Computed values

interstitial O in a non-crystalline In-Ga-Zn mixed oxide (In:Ga:Zn = 5:1:6 by moles of metal), peroxide configuration when the defect charge is 0, one O coordinated by Zn (2.04 Å) and In (2.22 Å), the other by three In (2.36, 2.44, 2.47 Å), Fermi energy at the conduction band edge, referenced to ½O2 / DD-PBE0 (remark: a learned potential made the glass; not checked against measurements, and a related check on crystals missed; one site in one model) / formation energy (charge 0): 0.81 eV